{"compound": "the gas-phase reaction ReO3(NEtMe) → ReO3 + NEtMe", "method": "ωB97M-V//PBE0-D3(BJ)", "remark": "not checked against measurements", "bond dissociation enthalpy at 298 K [kJ/mol]": 340.7, "Gibbs energy of reaction at 298 K and 1 bar [kJ/mol]": 285, "Gibbs energy of reaction at 500 K and 1 bar [kJ/mol]": 246, "Gibbs energy of reaction at 700 K and 1 bar [kJ/mol]": 209}
{"compound": "gas-phase reaction Cd(OMe)2 → Cd(OMe) + OMe", "method": "ωB97M(2)//PBE0-D3(BJ)", "remark": "not checked against measurements", "bond dissociation enthalpy at 298 K [kJ/mol]": 274.4}
{"compound": "gas-phase reaction SiF3(Me-amd) → SiF2(Me-amd) + F", "system": "Me-amd: N,N'-dimethylacetamidinato", "method": "r²SCAN-D4//PBE0-D3(BJ)", "bond dissociation enthalpy at 298 K [kJ/mol]": 654.4}
{"compound": "the gas-phase reaction TiCl3(OSiMe3) → TiCl3 + OSiMe3", "method": "CCSD(T)//PBE0-D3(BJ)", "remark": "not checked against measurements", "bond dissociation enthalpy at 298 K [kJ/mol]": 484.2}
{"compound": "the gas-phase reaction Cr(Me-amd)3 → Cr(Me-amd)2 + Me-amd", "system": "Me-amd: N,N'-dimethylacetamidinato", "method": "ωB97M-V//PBE0-D3(BJ)", "remark": "not checked against measurements", "bond dissociation enthalpy at 298 K [kJ/mol]": 269.3, "Gibbs energy of reaction at 298 K and 1 bar [kJ/mol]": 219, "Gibbs energy of reaction at 500 K and 1 bar [kJ/mol]": 181, "Gibbs energy of reaction at 700 K and 1 bar [kJ/mol]": 142}
{"compound": "the gas-phase reaction GeF(OH)3 → GeF(OH)2 + OH", "method": "r²SCAN-D4//PBE0-D3(BJ)", "remark": "not checked against measurements", "bond dissociation enthalpy at 298 K [kJ/mol]": 413.6}
{"compound": "gas-phase reaction MgI2 → MgI + I", "method": "ωB97M(2)//PBE0-D3(BJ)", "remark": "not checked against measurements", "bond dissociation enthalpy at 298 K [kJ/mol]": 318.2}
{"compound": "gas-phase reaction NHI2 → NHI + I", "method": "ωB97M(2)//PBE0-D3(BJ)", "remark": "not checked against measurements", "bond dissociation enthalpy at 298 K [kJ/mol]": 139.0}
{"compound": "gas-phase reaction Zr(OMe)4(NH3) → Zr(OMe)4 + NH3", "method": "PBE0-D3(BJ)", "remark": "not checked against measurements", "bond dissociation enthalpy at 298 K [kJ/mol]": 49.8, "reaction entropy at 298 K and 1 bar [J/(mol K)]": 119}
{"compound": "gas-phase reaction Cu(hfac)2(CO) → Cu(hfac)2 + CO", "system": "hfac: hexafluoroacetylacetonato", "method": "ωB97M(2)//PBE0-D3(BJ)", "remark": "this method missed its lab check; a ligand is only loosely held", "bond dissociation enthalpy at 298 K [kJ/mol]": 13.9}
{"compound": "gas-phase reaction SeMe(NHtBu) → SeMe + NHtBu", "method": "ωB97M-V//PBE0-D3(BJ)", "remark": "not checked against measurements", "bond dissociation enthalpy at 298 K [kJ/mol]": 222.3, "Gibbs energy of reaction at 298 K and 1 bar [kJ/mol]": 170, "Gibbs energy of reaction at 500 K and 1 bar [kJ/mol]": 133, "Gibbs energy of reaction at 700 K and 1 bar [kJ/mol]": 97}
{"compound": "gas-phase reaction CoCp2 → CoCp + Cp", "method": "ωB97M-V//PBE0-D3(BJ)", "remark": "not checked against measurements; unsure, as CCSD(T) disagrees; a ground state's spin is unsure", "bond dissociation enthalpy at 298 K [kJ/mol]": 347.8, "Gibbs energy of reaction at 298 K and 1 bar [kJ/mol]": 289, "Gibbs energy of reaction at 500 K and 1 bar [kJ/mol]": 248, "Gibbs energy of reaction at 700 K and 1 bar [kJ/mol]": 208}
{"compound": "gas-phase reaction TiF4(NH2Me) → TiF4 + MeNH2", "method": "ωB97M-V//PBE0-D3(BJ)", "remark": "not checked against measurements", "bond dissociation enthalpy at 298 K [kJ/mol]": 85.9, "Gibbs energy of reaction at 298 K and 1 bar [kJ/mol]": 42, "Gibbs energy of reaction at 500 K and 1 bar [kJ/mol]": 12, "Gibbs energy of reaction at 700 K and 1 bar [kJ/mol]": -18}
{"compound": "the gas-phase reaction Zn(nPr)Cl → ZnCl + nPr", "method": "ωB97M(2)//PBE0-D3(BJ)", "remark": "the same calculation in ωB97M-V missed its lab check", "bond dissociation enthalpy at 298 K [kJ/mol]": 300.2}
{"compound": "the gas-phase reaction SiH2(NMe3) → SiH2 + NMe3", "method": "ωB97M-V//PBE0-D3(BJ)", "remark": "not checked against measurements", "bond dissociation enthalpy at 298 K [kJ/mol]": 138.3, "Gibbs energy of reaction at 298 K and 1 bar [kJ/mol]": 92, "Gibbs energy of reaction at 500 K and 1 bar [kJ/mol]": 61, "Gibbs energy of reaction at 700 K and 1 bar [kJ/mol]": 31}
{"compound": "gas-phase reaction GaF3(OH2) → GaF3 + H2O", "method": "ωB97M(2)//PBE0-D3(BJ)", "remark": "this method missed its lab check", "bond dissociation enthalpy at 298 K [kJ/mol]": 101.0}